With r2SCAN+rVV10, we obtain for the (010) surface of PbTiO4 (P2/c) (remark: about 0.4 eV more on a face of like energy) a semilocal ionisation energy of 7.21 eV and a semilocal electron affinity of 5.17 eV.

With r2SCAN+rVV10, we obtain for the (010) surface of barium palladium hydride Ba₂PdH₄ (Pnma) an ionization potential of 3.34 eV.

With r²SCAN, we obtain for the (114) surface of BePdSe2 (P42/mmc) a surface energy of 0.68 J/m2.

With r²SCAN, we obtain for La23 O47 S1 Tc1 (Pm) a density of 6.04 g/cm³, an energy above competing phases of 170 meV/atom and a cohesive energy of 6.26 eV/atom.

Calculations on Zr6HgAl6C9Sb2 (R-3m) with r2SCAN+rVV10 yield a density of 5.94 g/cm³, an energy above competing phases of 34 meV/atom, a cohesive energy of 6.20 eV/atom and a states at Fermi level of 0.13 per eV per atom.

With r2SCAN+U, we obtain for the rhodium molybdenum oxide Rh₂Mo₃O₁₂ (R-3) a calculated least direct gap of 1.78 eV.

Calculations on the (111) surface of rubidium vanadium selenide Rb₂VSe₃ (Fmmm) with r2SCAN+rVV10 yield a surface energy of 0.17 J/m2.

With r²SCAN, we obtain for the (001) surface of TaPt (Pmma) a work function of 5.10 eV.